Ag7Au (C2/m) by vdW-DF3-opt2 (remark: doubtful: it includes the strain energy of another functional's geometry) → formation energy -0.02 eV atom⁻¹
Sc4Se (Cmce) by r2SCAN+rVV10 (remark: doubtful: it includes the strain energy of another functional's geometry) → formation energy -0.58 eV atom⁻¹
Sn2TiSSe5 (P3m1) by revTPSS (remark: doubtful: it includes the strain energy of another functional's geometry) → formation energy -0.66 eV atom⁻¹
BeHg4Se3S2 (Imm2) by PBEsol → formation energy -0.27 eV atom⁻¹
NbCrTi4Si2C8 (Pm) by r²SCAN → formation energy -0.15 eV atom⁻¹
LaW2Si2C (P4/mmm) by rVV10 → formation energy -0.33 eV atom⁻¹
stannite Ag2ZnGeSe4 by HSE06 (remark: doubtful: it includes the strain energy of another functional's geometry) → formation energy -0.41 eV atom⁻¹
Ni5PdIn2 (I4/mmm) by SevenNet-l3i5 (machine-learned potential) → formation energy -0.11 eV atom⁻¹
1T-platinum disulfide (P-3m1) by rev-vdW-DF2 → formation energy -0.48 eV atom⁻¹; vs experiment: formation enthalpy -108.8 kJ/mol, or -0.3759 eV/atom
BaBiBS4 (C2/m) by PBEsol → formation energy -0.97 eV atom⁻¹
Sn3S4Te2 (P-3m1) by rev-vdW-DF2 → formation energy -0.31 eV atom⁻¹
BaSn5 (P6/mmm) by rev-vdW-DF2 → formation energy -0.34 eV atom⁻¹
ordered Mg0.5Cd0.5O (P4/nmm) by RPA@r2SCAN → formation energy -2.07 eV atom⁻¹
KCN5O2 (Cc) by PBEsol → formation energy -0.26 eV atom⁻¹
YLu2TaO7 (Cmcm) by mBEEF (remark: doubtful: it includes the strain energy of another functional's geometry) → formation energy -3.67 eV atom⁻¹
CeNiMg3Al (Cmcm) by LDA (remark: doubtful: it includes the strain energy of another functional's geometry) → formation energy -0.08 eV atom⁻¹
Sc2O (P-3m1) by LDA (remark: doubtful: it includes the strain energy of another functional's geometry) → formation energy -2.22 eV atom⁻¹
Ge2Si3C7 (Amm2) by optPBE-vdW → formation energy 0.91 eV atom⁻¹
PtSe2 (platinum diselenide) (P2_1/c) by LDA (remark: doubtful: it includes the strain energy of another functional's geometry) → formation energy -0.25 eV atom⁻¹
InAl3BP5 (R3m) by HSE06 (remark: doubtful: it includes the strain energy of another functional's geometry) → formation energy -0.37 eV atom⁻¹
GeClI (Pnma) by r2SCAN+rVV10 → formation energy -0.74 eV atom⁻¹
Cr2As (Fm-3m) by PBEsol (remark: not the ground state) → formation energy 0.33 eV atom⁻¹
Ti2Ta5 (I4/mmm) by MACE-MPA-0 (machine-learned potential) → formation energy 0.04 eV atom⁻¹
ZrSn5Ga2O2 (Amm2) by PBEsol → formation energy -0.54 eV atom⁻¹
PbH3BCl5NSi (P2_1/m) by rVV10 → formation energy -0.63 eV atom⁻¹
Hf4SnS9Se (P3m1) by rev-vdW-DF2 → formation energy -1.45 eV atom⁻¹
LaSn2TaO6 (Fm-3m) by r²SCAN → formation energy -2.22 eV atom⁻¹
ZnIn2GeO6 (P4/mmm) by PBEsol → formation energy -1.07 eV atom⁻¹
Sr3SiN3 (R-3) by BLYP (remark: doubtful: it includes the strain energy of another functional's geometry) → formation energy -0.89 eV atom⁻¹
WTi2Se6 (P-6m2) by RPA@r2SCAN → formation energy -0.91 eV atom⁻¹
SrMg2PbTe4 (P2/m) by LDA (remark: doubtful: it includes the strain energy of another functional's geometry) → formation energy -0.93 eV atom⁻¹
Lu5FeAg4 (P4/mmm) by r²SCAN (remark: doubtful: it includes the strain energy of another functional's geometry) → formation energy -0.20 eV atom⁻¹